Calculated properties

When the Cd-F pair (Cd_Ga–F_N) in wurtzite GaN (P63mc, hexagonal) (defect charge of -1) is calculated with DFT-r2SCAN (remark: such values missed their lab check, which had only other elements), the initial-state Ga 2p core-level shift ΔEB with respect to the perfect crystal for the atom at 2.2 Å from the defect centre is 0.06 eV, the initial-state Ga 2p core-level shift ΔEB with respect to the perfect crystal for the atom at 2.4 Å from the defect centre is -0.59 eV, the initial-state Ga 2p core-level shift ΔEB with respect to the perfect crystal for the atom at 2.5 Å from the defect centre is 0.16 eV, the initial-state Ga 2p core-level shift ΔEB with respect to the perfect crystal for the atom at 3.1 Å from the defect centre is -0.47 eV, the initial-state Ga 2p core-level shift ΔEB with respect to the perfect crystal for the atom at 3.2 Å from the defect centre is -0.52 eV and the initial-state Ga 2p core-level shift ΔEB with respect to the perfect crystal for the atom at 3.4 Å from the defect centre is -0.53 eV.
When the Zn-vacancy pair (Zn_Ga–V_As) in zinc-blende AsGa (defect charge of 0) is calculated with DFT-r2SCAN (remark: such values missed their lab check, which had only other elements; one k-point can split like atoms by about 0.3 eV), the ΔEB(Ga 2p) relative to the perfect crystal (initial state, mean of 2 atoms 2.9 Å from the defect centre) is 0.45 eV, the initial-state Ga 2p core-level shift ΔEB with respect to the perfect crystal for the atom at 3.6 Å from the defect centre is 0.67 eV and the ΔEB(Ga 2p) relative to the perfect crystal (initial state, mean of 3 atoms 4.9 Å from the defect centre) is -0.06 eV.
When the Mg-H pair (Mg_Ga–H_i) in zinc-blende GaP (defect charge of 0) is calculated with DFT-r2SCAN (remark: such values missed their lab check, which had only other elements; one k-point can split like atoms by about 0.3 eV), the ΔEB(Ga 2p) relative to the perfect crystal (initial state, mean of 3 atoms 4.1 Å from the defect centre) is -0.08 eV, the ΔEB(P 2p) relative to the perfect crystal (initial state, mean of 2 atoms 4.2 Å from the defect centre) is 0.06 eV, the ΔEB(Ga 2p) relative to the perfect crystal (initial state, mean of 2 atoms 4.3 Å from the defect centre) is -0.07 eV and the initial-state P 2p core-level shift ΔEB with respect to the perfect crystal for the atom at 5.7 Å from the defect centre is 0.09 eV.